Within rev-vdW-DF2//r²SCAN+rVV10, the etch step (*O)2SiF2 + HCl(g) + NH3(g) → (*O)SiClF2 + *OH + NH3(g) (HCl breaking the Si-O back bond, with NH3 as the proton's relay) on α-quartz SiO2(0001) slab at a geminal hydroxyl coverage of 9.7 OH/nm² (1.44 nm² cell) (remark: r2SCAN+rVV10 missed its lab check on barriers; a better way to the gas may need less; a higher saddle may lie on the way; a proton is already shared or passed in the adsorbed state; the saddle covers only a later part of the step) is found to have an overall barrier (largest rise from any state to a later one, desorption included) of 2.18 eV.